Simulation summary

Crystal; Space group; Method; net magnetization [μ_B/atom]
NiOsO4; P2/c; DFT-r2SCAN; 0.00
Li6NBr3; I4/m; DFT-r2SCAN; 0.00